Computed values

PBEsol gives In3AlAs3Bi (space group R3m, #160) a volumetric mass density of 5.753 g/cm³, a mean nearest-neighbor separation of 2.632 Å, an a-axis length of 4.324 Å, a c-axis lattice parameter of 43.05 Å and a mean Bi-site bond distance (CN = 4) of 2.793 Å. PBE predicts that NaLi2CuMoSe4 (space group P-42m) (remark: not the ground state) has a volumetric mass density of 3.672 g/cm³, a mean nearest-neighbor separation of 2.538 Å, an a-axis length of 6.301 Å, a c-axis lattice parameter of 5.835 Å and a mean Mo-site bond distance (CN = 4) of 2.432 Å. PBEsol gives Pb2SnSe3 (space group Cmcm, #63) a volumetric mass density of 7.696 g/cm³, a mean nearest-neighbor separation of 2.991 Å, an a-axis length of 6.059 Å, a lattice constant b of 18.10 Å and a c-axis lattice parameter of 6.060 Å. PBEsol gives W2PtSi5 (space group P4/mmm) a volumetric mass density of 10.44 g/cm³, a mean nearest-neighbor separation of 2.649 Å, an a-axis length of 3.921 Å, a c-axis lattice parameter of 7.275 Å and a mean Si-site bond distance (CN = 12) of 2.714 Å. PBE gives BaPt2Te3 (space group P4_12_12, #92) a volumetric mass density of 7.495 g/cm³, a mean nearest-neighbor separation of 2.744 Å, an a-axis length of 7.623 Å, a c-axis lattice parameter of 13.88 Å and an average Te-site bond length (first coordination sphere) of 2.619 Å. PBEsol gives LaMnZn2 (space group P4/mmm, #123) (antiferromagnetic order between adjacent (001) planes) a volumetric mass density of 7.326 g/cm³ and a mean nearest-neighbor separation of 2.768 Å. PBEsol predicts that Hf3ScTi4Si8 (space group Pm, #6) has a volumetric mass density of 6.589 g/cm³, a mean nearest-neighbor separation of 2.512 Å, an a-axis length of 6.717 Å, a lattice constant b of 3.669 Å, a c-axis lattice parameter of 10.19 Å and an angle between the a and c axes of the conventional cell of 90.14 deg. PBE gives ordered Ge0.5Si0.5O2 (space group Ima2, #46) (3 GPa) a volumetric mass density of 2.826 g/cm³, a mean nearest-neighbor separation of 1.658 Å, a smallest first-neighbour distance of germanium of 1.723 Å, a largest Ge–ligand distance in the first coordination shell of 1.748 Å and a volume change of -23.01 %. PBE+D3(BJ) predicts that V3ZrSe6Te2 (space group Pm) has a volumetric mass density of 6.297 g/cm³, a mean nearest-neighbor separation of 2.537 Å, an a-axis length of 6.198 Å, a lattice constant b of 3.447 Å, a c-axis lattice parameter of 12.01 Å and an angle between the a and c axes of the conventional cell of 90.51 deg. PBEsol predicts that ordered Sn1.5Ge0.5C (space group P3m1, #156) has a volumetric mass density of 6.428 g/cm³, a mean nearest-neighbor separation of 2.262 Å, an a-axis length of 3.733 Å, a c-axis lattice parameter of 9.691 Å and an average Sn-site bond length (first coordination sphere) of 2.239 Å. PBEsol gives Sr2TiSnO6 (space group Fm-3m) (-2% biaxial strain in the (001) plane) a volumetric mass density of 5.939 g/cm³, a mean nearest-neighbor separation of 2.097 Å, a smallest first-neighbour distance of tin of 1.994 Å, a largest Sn–ligand distance in the first coordination shell of 2.055 Å and a strain along the (001) plane normal of 1.277 %. Measurements on La2CuO4 (I4/mmm) find a = 3.814, c = 13.15 Å (tetragonal, tetragonal approximation of orthorhombic structure). Measurements on La2CuO4 (Cmce) find a density of 7.03 g/cm³ (single crystal, annealed in N2). PBEsol gives T′-phase La2CuO4 a volumetric mass density of 6.851 g/cm³, a mean nearest-neighbor separation of 2.195 Å, an a-axis length of 3.964 Å, a c-axis lattice parameter of 12.51 Å and a mean Cu-site bond distance (CN = 4) of 1.982 Å. PBE predicts that Ba2ZrHfO6 (space group Fm-3m) has a volumetric mass density of 7.082 g/cm³, a mean nearest-neighbor separation of 2.278 Å, an a-axis length of 8.437 Å and a d_min(Zr–any atom) of 2.119 Å. PBE+D3(BJ) predicts that BePbN2 (space group P-6m2, #187) has a volumetric mass density of 7.022 g/cm³, a mean nearest-neighbor separation of 1.995 Å, an a-axis length of 3.455 Å, a c-axis lattice parameter of 5.586 Å and a mean Pb-site bond distance (CN = 3) of 1.995 Å. PBE gives LaLuAl2O6 (space group P-3m1) a volumetric mass density of 6.179 g/cm³, a mean nearest-neighbor separation of 1.951 Å, an a-axis length of 3.545 Å, a c-axis lattice parameter of 11.46 Å and a mean La-site bond distance (CN = 6) of 2.366 Å. rVV10 gives MgGe2WO5 (space group P3m1, #156) a volumetric mass density of 5.524 g/cm³, a mean nearest-neighbor separation of 2.015 Å, an a-axis length of 3.126 Å, a c-axis lattice parameter of 15.40 Å and a mean W-site bond distance (CN = 6) of 2.105 Å.